Simulation summary

HSE06 on r2SCAN geometries gives an O atom (bonded to 2 Ga and 1 Zn at 1.86 to 1.92 Å) in reduced-density amorphous InGaZnO4 (ρ = 5.53 g cm⁻³) (pristine, quenched model 3) (remark: such values missed their lab check; a learned potential made the glass) a C_Q (e²qQ/h) of ¹⁷O of 4.87 MHz.